We ran transition-state theory on r²SCAN+rVV10 (no better than guessing on published processes) on the initial uptake of MoCl5 after the inhibitor methanesulfonic acid (100 Pa; a layer with a one-molecule gap in each cell wherever it stays) on clean Mo(110) compared with amorphous SiO2 with an OH density of 4.1 nm⁻² (gas-phase precursor at a pressure of 10 Pa) (remark: this method missed its lab check on sticking probabilities; first steps on ideal surfaces, not a film's selectivity; one patch of a glass that a learned potential made; the limits are for a further step that takes 1 s or no time; the slab has a lower form; this approach missed its lab check on selectivity; uptake on Mo(110) is rough) and found that its lower limit of the common logarithm of the Mo(110)-to-SiO2 uptake-rate ratio at 250 °C is 9.6 and its upper limit of log10(R_Mo(110)/R_SiO2) for uptake at 250 °C is 13.6.